Computed values

Task: estimate the r²SCAN+D3(BJ) result for β-AuSe (C2/m).
Answer: density of electronic states g(E) within roughly 0.2 eV on either side of the Fermi level 0.049 states/eV per atom